Task: estimate the r2SCAN meta-GGA result for hexagonal In3CuLa3Ge2 (P-62m).
Answer: calculated band gap Eg 0.00 eV

Q: What does r2SCAN+rVV10 give for triclinic C13H15NO4 (P-1)?
A: The elastic constant C44 is 1.6 GPa, the elastic constant C55 is 6.5 GPa, the elastic constant C66 is 4.8 GPa, the elastic constant C14 is 0.1 GPa, the elastic constant C15 is -0.3 GPa and the elastic constant C16 is -2.1 GPa.

Task: estimate the r2SCAN shifted to the HSE06 gap result for Cs3Rb2KF6 (C2/m).
Answer: long-wavelength refractive index 1.48, ion-clamped dielectric constant 2.20, real part of the complex refractive index at 589 nm 1.49, long-wavelength refractive-index anisotropy 0.003, birefringence at 589 nm 0.003 and Abbe number Vd 82

Q: What does r2SCAN meta-GGA give for monoclinic AsPO5 (C2/c)?
A: The average As Bader charge is 3.02 e, the average P Bader charge is 3.91 e and the average O Bader charge is -1.39 e.